We ran HSE06 ΔSCF on r2SCAN geometries on the complex formed by an Al atom occupying a Hf lattice site and interstitial Li in monoclinic hafnium oxide in P2<sub>1</sub>/c (charge 0, atom: Li with 5 O at 1.89 to 2.07 Å, 1 Al at 2.37 Å and 1 Hf at 2.72 Å, part of the defect) (remark: such values missed their lab check, which had only other elements) and found that its Li 1s core-level binding energy shift relative to substitutional Li on the Hf site in charge state -3 is 0.47 eV.
When the complex formed by a Li atom occupying a Zn lattice site and interstitial Li in zinc oxide (ZnO) (charge 0, atom: Li with 4 O at 1.82 to 2.04 Å, 1 Li at 2.07 Å and 3 Zn at 2.45 to 2.54 Å, part of the defect) is calculated with HSE06 ΔSCF on r2SCAN geometries (remark: such values missed their lab check, which had only other elements), the Li 1s core-level binding energy shift relative to substitutional Li on the Zn site in charge state -1 is 1.16 eV.
When Li on Zr's site in monoclinic ZrO2 in P21/c (charge -1, atom: Li with 5 O at 1.96 to 2.32 Å, part of the defect) is calculated with PBEsol ΔSCF on r2SCAN geometries (remark: such values missed their lab check, which had only other elements), the Li 1s core-level binding energy shift relative to substitutional Li on the Zr site in charge state -3 is 0.35 eV.
When the complex formed by a Li atom occupying an Al lattice site and an Y atom occupying an Al lattice site in aluminum nitride (AlN) (charge -2, atom: Li with 4 N at 1.99 to 2.12 Å, part of the defect) is calculated with HSE06 ΔSCF on r2SCAN geometries (remark: such values missed their lab check, which had only other elements), the Li 1s core-level binding energy shift relative to substitutional Li on the Al site in charge state -2 is 0.07 eV.